Bi3SbTe6 (Cm), neutral Te interstitial, 30-atom cell; PBE+D3(BJ); theoretical largest Eg near the Fermi energy 0.200 eV; theoretical HOMO-LUMO gap 0.200 eV
Al8N5P3 (P3m1); DFT (PBE); density of states N(E) averaged over approximately EF ± 0.4 eV 0.054 states/eV per atom